Simulation summary

gas-phase protonolysis TS for IrCl3 + H2O2 → Ir(OOH)Cl2 + HCl, triplet path by ωB97X-D3(BJ) => length of the forming H–Cl bond 1.41 Å, Mayer bond order of the forming H-Cl bond 0.72
TS of the gas-phase protonolysis VOCl3 + HN(CH3)2 → VO(N(CH3)2)Cl2 + HCl, singlet path by ωB97X-D3(BJ) => length of the forming H–Cl bond 1.49 Å, Mayer bond order of the forming H-Cl bond 0.64
initial complex formed between WO(OH)3Cl and H2O in the gas phase before protolytic cleavage to WO(OH)4 and HCl, singlet by ωB97X-D3(BJ) => H-Cl bond distance (bond that forms during the reaction) 3.05 Å, MBO(H–Cl) for the bond formed during the reaction 0.00
the transition state of the gas-phase protolysis SiCl3OCH3 + CH3OH → SiCl2(OCH3)2 + HCl, singlet path by ωB97X-D3(BJ) => length of the forming H–Cl bond 1.77 Å, Mayer bond order of the forming H-Cl bond 0.31
gas-phase protonolysis TS for ReCl5 + H2O2 → Re(OOH)Cl4 + HCl, triplet path by ωB97X-D3(BJ) => length of the forming H–Cl bond 1.46 Å, Mayer bond order of the forming H-Cl bond 0.64
initial complex formed between NiCl2 and CH3CH2OH in the gas phase before protolytic cleavage to Ni(CH3CH2O)Cl and HCl, triplet by ωB97X-D3(BJ) => H-Cl bond distance (bond that forms during the reaction) 2.74 Å, MBO(H–Cl) for the bond formed during the reaction 0.03
initial complex formed between CoCl2 and HCOOH in the gas phase before protolytic cleavage to Co(HCOO)Cl and HCl, quartet by ωB97X-D3(BJ) => H-Cl bond distance (bond that forms during the reaction) 2.01 Å, MBO(H–Cl) for the bond formed during the reaction 0.19
the reactant complex of the gas-phase protolysis MoCl4 + H2O2 → Mo(OOH)Cl3 + HCl, triplet by ωB97X-D3(BJ) => H-Cl bond distance (bond that forms during the reaction) 2.30 Å, MBO(H–Cl) for the bond formed during the reaction 0.07
gas-phase protonolysis TS for Nb(OH)3Cl2 + H2O → Nb(OH)4Cl + HCl, singlet path, step 1 of 2 by ωB97X-D3(BJ) => H-Cl bond distance (bond that forms during the reaction) 1.95 Å, MBO(H–Cl) for the bond formed during the reaction 0.23
pre-reactive complex for the silylation reaction NiCl2 + SiHCl3 → Ni(SiCl3)Cl + HCl in the gas phase, triplet by ωB97X-D3(BJ) => H-Cl bond distance (bond that forms during the reaction) 2.95 Å, MBO(H–Cl) for the bond formed during the reaction 0.00
reactant complex of the gas-phase protolysis CrO2Cl2 + HN(CH3)2 → CrO2(N(CH3)2)Cl + HCl, singlet by ωB97X-D3(BJ) => H-Cl bond distance (bond that forms during the reaction) 2.46 Å, MBO(H–Cl) for the bond formed during the reaction 0.04
transition state of the gas-phase silylation Ni(tmeda)Cl2 + SiH2Cl2 → Ni(SiHCl2)(tmeda)Cl + HCl, triplet path; tmeda: tetramethylethylenediamine by ωB97X-V => length of the forming H–Cl bond 1.41 Å, Mayer bond order of the forming H-Cl bond 0.64